At the HSE06 hybrid DFT level, Hf on Al's site next to Sc on Al's site in wurtzite AlN [P63mc] (charge 0, spin 1/2, about C1 symmetry, nucleus: N with 3 Al at 1.87 to 1.90 Å and 1 Hf at 2.09 Å, 4.88 Å from the atom with the most spin) shows an isotropic part of the nitrogen-14 hyperfine tensor of 9.33 MHz, a ¹⁴N anisotropic hyperfine constant b (A∥ = a + 2b) of 1.39 MHz, a CQ(¹⁴N) of -0.91 MHz, an asymmetry parameter η of 0.15, a N↑ − N↓ in the atom's Voronoi cell of 0.029 electrons and a PAW-sphere s spin population of the atom of 0.003 electrons. At the HSE06 hybrid DFT level, a Nb dopant on a Ga site in GaN (charge 0, spin 1, about C3v symmetry, nucleus: N with 4 Ga at 1.94 to 1.96 Å, 5.07 Å from the atom with the most spin, mean of 3 alike) shows an isotropic part of the nitrogen-14 hyperfine tensor of 1.06 MHz, a ¹⁴N anisotropic hyperfine constant b (A∥ = a + 2b) of 0.10 MHz, a CQ(¹⁴N) of -0.04 MHz, a N↑ − N↓ in the atom's Voronoi cell of 0.003 electrons, a PAW-sphere s spin population of the atom of 0.001 electrons and a p-projected spin magnetization within the atom's PAW sphere of 0.002 electrons. According to r2SCAN on HSE06 geometries, B on the N site in cubic BN (charge -1, spin 1/2, about C3v symmetry, nucleus: N with 4 B at 1.56 Å, 5.04 Å from the atom with the most spin, mean of 3 alike) (remark: in a test radical the isotropic part was over 25% off the all-electron value) has an isotropic part of the nitrogen-14 hyperfine tensor of 1.09 MHz and a ¹⁴N anisotropic hyperfine constant b (A∥ = a + 2b) of 0.26 MHz.